Simulation summary

orthorhombic Co<sub>2</sub>Si(001) on orthorhombic Te<sub>2</sub>SO<sub>7</sub>(110) | r2SCAN+rVV10 (remark: this method failed a lab check: work of separation) | work of separation: 1.25 J/m²
F-43m BAs(110) on P42/mnm MgTa2O6(101) | r2SCAN+rVV10 | work of separation: 1.21 J/m² | shortest distance across: 1.46 Å | interface dipole: 1.42 eV
Ti(0001)/HfO<sub>2</sub>(110) (polar orthorhombic hafnia type) stack | r2SCAN+rVV10 (remark: this method failed its lab check) | work of separation: 2.66 J/m² | work of adhesion (at most twice the metal's surface energy): 2.66 J/m² | contact angle: 84 degrees
cubic LaMg(100) on monoclinic HfO<sub>2</sub>(111) | r2SCAN+rVV10 (remark: this method failed a lab check: work of separation) | work of separation: 1.36 J/m²
P63/mmc Hf(10-10) on Cmc21 Si2N2O(110) | r2SCAN+rVV10 (remark: this method failed a lab check: work of separation) | work of separation: 3.17 J/m²
cubic CdS(110) on tetragonal ZnSnP<sub>2</sub>(110) | r2SCAN+rVV10 | work of separation: 1.49 J/m² | shortest distance across: 2.35 Å | interface dipole: 0.04 eV
tetragonal InGaP<sub>2</sub>(100) [zincblende (110)] on monoclinic Ga<sub>2</sub>O<sub>3</sub>(100) | r2SCAN+rVV10 | work of separation: 0.57 J/m² | shortest distance across: 2.29 Å | interface dipole: -0.10 eV
cubic CuAu<sub>3</sub>(110) on cubic La<sub>2</sub>Zr<sub>2</sub>O<sub>7</sub>(110) | r2SCAN+rVV10 (remark: this method failed a lab check: work of separation) | work of separation: 0.94 J/m²